Simulation summary

Crystal, Space group, Case, Functional, Remark, Result
CoCuIn, "P6_3/mmc, #194", -, GGA-PBE, -, V/N 14.7 Å³/atom
Cs2LiGaH4F2, "C2/m, #12", "ε_[001] = +2%, uniaxial", GGA-PBEsol, -, static dielectric constant κ 9.5
Ga2PAs, "Pmn2_1, #31", -1% biaxial strain parallel to (001), PBEsol+D3, -, m_e* 0.08 m_0
ZrSi3, "I4/mmm, #139", -, LDA, doubtful, ⟨v_F⟩ 5.428 10⁵ m/s
In4AlN5, "R-3m, #166", -, GGA-PBEsol, -, V/N 11.7 Å³/atom
AuTlTe2, "I-4m2, #119", -0.75% biaxial strain parallel to (001), r²SCAN, without LO-TO splitting, highest phonon wavenumber at q = 0 (without LO–TO splitting) 129 1/cm
Ba3Al2Si2, "Immm, #71", +1.5% biaxial strain parallel to (100), MS2, -, D(E) averaged from about 0.2 eV below to about 0.2 eV above E_F 0.421 states/eV per atom
RuTiSn, P63mc, on the lattice of CuTiSn, GGA-PBE, -, ⟨d_NN⟩ 2.643 Å; mean Ru-site bond distance (CN = 11) 2.881 Å